Computed values

optB86b-vdW+SOC gives MgZrIrCo [F-43m] a density of electronic states g(E) within roughly 0.4 eV on either side of the Fermi level of 0.499 states/eV per atom.
HSE predicts that Ti2Ag [Cmmm] has a density of electronic states g(E) within roughly 0.4 eV on either side of the Fermi level of 0.633 states/eV per atom, a near-EF spin polarization of 12.78 % and a largest single-site spin moment (m_max) of 1.224 Bohr magnetons.
GGA-PBEsol gives Mn5Au7 [C2/m] a density of electronic states g(E) within roughly 0.4 eV on either side of the Fermi level of 0.614 states/eV per atom, a near-EF spin polarization of -50.40 % and a largest single-site spin moment (m_max) of 3.816 Bohr magnetons.
BEEF-vdW predicts that TaMoRu2Ni2Si6 [Cm] (+3% uniaxial strain along [001]) has a density of electronic states g(E) within roughly 0.4 eV on either side of the Fermi level of 0.409 states/eV per atom, a strain energy of 2.454 meV atom⁻¹ and a uniaxial stress (tension positive) of 2.019 GPa.
optB86b-vdW predicts that Ca3Ta2O3S4 [P6_3] has a density of electronic states g(E) within roughly 0.4 eV on either side of the Fermi level of 0.273 states/eV per atom.
mBEEF gives RuPtAl2 [P4/mmm] (P4/mmm order with 67% unlike pairs) a density of electronic states g(E) within roughly 0.4 eV on either side of the Fermi level of 0.164 states/eV per atom.
rMS-RPBEl predicts that Ga4Al2N3AsP2 [R3] (+2.4% biaxial strain in the (0001) plane) has a density of electronic states g(E) within roughly 0.4 eV on either side of the Fermi level of 0.070 states/eV per atom.
GGA-PBEsol gives AuIn2 [Pnma] (-0.8% biaxial strain in the (100) plane) a density of electronic states g(E) within roughly 0.4 eV on either side of the Fermi level of 0.371 states/eV per atom, a strain energy of 1.270 meV atom⁻¹ and an average in-plane stress (tensile positive) of -0.917 GPa.
r²SCAN predicts that NbMo2O6 [P42/mnm] (+1.5% biaxial strain in the (100) plane) has a density of electronic states g(E) within roughly 0.4 eV on either side of the Fermi level of 0.338 states/eV per atom, a strain energy of 4.433 meV atom⁻¹ and an average in-plane stress (tensile positive) of 4.281 GPa.
r²SCAN predicts that VSn4 [I-42m] has a density of electronic states g(E) within roughly 0.4 eV on either side of the Fermi level of 0.395 states/eV per atom.
DFT-LDA gives Cr2Au5Si [Pbam] (remark: not the ground state) a density of electronic states g(E) within roughly 0.4 eV on either side of the Fermi level of 0.470 states/eV per atom, a near-EF spin polarization of -0.01 % and a largest single-site spin moment (m_max) of 3.571 Bohr magnetons.
TPSS gives Zr3NbAl2C2 [P3m1] a density of electronic states g(E) within roughly 0.4 eV on either side of the Fermi level of 0.393 states/eV per atom.
rMS-RPBEl predicts that YZnPb [P6_3/mmc] has a density of electronic states g(E) within roughly 0.4 eV on either side of the Fermi level of 0.190 states/eV per atom.
r²SCAN predicts that Mo2Ti3Hf2N7 [R3m] has a density of electronic states g(E) within roughly 0.4 eV on either side of the Fermi level of 0.456 states/eV per atom.
GGA-PBEsol predicts that CdSiAs2 [Cm] has a density of electronic states g(E) within roughly 0.4 eV on either side of the Fermi level of 0.290 states/eV per atom and an energy relative to the ordered I-42d structure of 168.2 meV atom⁻¹.
MS-PBEl predicts that V4Se7S [P3m1] (spins ferromagnetic) has a density of electronic states g(E) within roughly 0.4 eV on either side of the Fermi level of 0.449 states/eV per atom, a near-EF spin polarization of 65.35 % and a largest single-site spin moment (m_max) of 1.335 Bohr magnetons.